Computed values

Task: estimate the DFT-r2SCAN result for BaAgSn3 [I4mm].
Answer: magnetic moment 0.00 μB/atom

Q: What does PET-MAD, harmonic (on a structure that the potential relaxed and DFT didn't) give for Al₄Sc₅Ca [P4/mmm] (element: Ca)?
A: The wavenumber of the lowest-lying q = 0 optical phonon computed with an ML potential (negative for an unstable mode) is 71 1/cm, the highest zone-centre mode wavenumber from an ML force field neglecting LO/TO splitting is 294 1/cm, the lowest cell-doubling zone-boundary phonon frequency (MLIP, imaginary modes shown as negative) is 31 1/cm, the imaginary soft-mode frequency from an ML potential (most negative value, 0 if none) is 0 1/cm, the phonon ω_max (MLIP) is 327 1/cm and the mean phonon frequency ⟨ω⟩ (MLIP) is 195 1/cm.

Task: estimate the DFT-r2SCAN result for Ga₅Sc₃O₁₂ [Pm].
Answer: conduction-band effective mass 0.41 m0

Q: What does DFT-r2SCAN give for ordered MgIn₀.₅Ga₀.₅ [P4/mmm]?
A: The mean atomic volume is 20.6 Å³/atom.

Q: What does DFT-HSE06 give for lithium aluminum disulfide [I4̄2d]?
A: The theoretical minimum direct band gap is 4.60 eV and the ρ_calc is 2.05 g cm⁻³.

Q: What does r2SCAN, of the electrons alone, at long wavelengths give for ThLi₂N₂ [P3̄m1]?
A: The optical refractive index is 2.491 and the Δn is 0.362.

Task: estimate the an independent-particle absorption spectrum (r2SCAN+rVV10, shifted to HSE06's gap) result for tellurium monoiodide [C2/m].
Answer: Δn(589 nm) 1.488, index of refraction n for 589 nm light 4.79 and theoretical offset of the absorption edge above Eg 0.33 eV

Task: estimate the DFT-r2SCAN result for K2Pd3Te4 [Fddd].
Answer: ρ_calc 5.51 g cm⁻³, E_hull (compound itself excluded from the hull) -8 meV per atom and cohesive energy per atom 3.27 eV atom⁻¹

Task: estimate the DFT-r2SCAN result for Pd₂Ca₂Na [Immm].
Answer: r2SCAN electron-phonon resistivity at 300 K in the lowest-resistivity direction 4.79 uOhm cm, maximum-to-minimum directional resistivity ratio from the r²SCAN functional 2.44, ρph(77 K) from Ziman's formula with r2SCAN 1.48 uOhm cm, phonon-limited (1/ρ)(dρ/dT) at T = 300 K from r2SCAN 0.347 % per K, r2SCAN Drude scattering time τ at 300 K 31.5 fs and ħω_p (r²SCAN) 4.60 eV

Task: estimate the PBEsol, from the optical spectrum result for Sr2AlSi2 [I4/mmm] (wavelength: 555, thickness: 10).
Answer: intraband plasma frequency 4.73 eV

Q: What does r2SCAN+U give for FeMnF₄ [P4̄m2]?
A: The ρ_calc is 4.56 g cm⁻³ and the E_hull (compound itself excluded from the hull) is 51 meV per atom.

Task: estimate the r2SCANh result for NaCrSnS4 [Pm].
Answer: band gap calculated with the r2SCANh hybrid functional 1.95 eV and difference between the direct and fundamental band gaps (r2SCANh) 0.36 eV